First-principles data

cubic Y₃BiO₆ (space group Ia3̄) | HSE06 | theoretical band gap 3.53 eV
rhombohedral BaSr₃Te₂Se₂ (space group R3̄m) | HSE06 | theoretical minimum vertical gap between the valence and conduction bands 3.09 eV
NaSnP (space group P63mc) | r2SCAN+rVV10 | mass density 3.80 g/cc | energy relative to competing phases -40 meV/atom | crystal binding energy relative to isolated atoms 3.11 eV per atom
orthorhombic Gd₄Bi₂O (space group Pmmn) | r2SCAN+rVV10 | net magnetic moment μ 0.00 Bohr magnetons per atom
cubic TlInCl₂(201) slab (space group P2₁3) | r2SCAN+rVV10 | surface energy 0.28 J m⁻²
SrIr2 (space group P63/mmc) | r2SCAN | γ (most stable face and termination) 1.15 J m⁻²
cubic IrGe₂ (space group Fm3̄m) | r2SCAN | average volume per atom 17.3 Å^3/atom
trigonal Zn₆Ga₁₁Al₃Ge₆N₂₆ (space group P3), C_N center | r2SCAN, against HSE06's band edges | donor ionization energy ΔED from the conduction band edge 2.61 eV | dopant acceptor level above the VBM 1.05 eV | trap depth of the deepest defect level, relative to the nearest band edge 1.05 eV
KWO3 (space group P63/mmc) | r2SCAN | net magnetic moment μ 0.00 Bohr magnetons per atom
tetragonal RuPd₂Al₂Pb (space group P4/mmm) | r2SCAN | average volume per atom 16.0 Å^3/atom
monoclinic La₄GeN₃(101) slab (space group P2₁/m) | RPBE | E_ads(N) from RPBE -0.47 eV
cubic ThCu₄Zn (space group F4̄3m) | LDA | mass density 10.47 g/cc | N(EF) 0.14 per eV per atom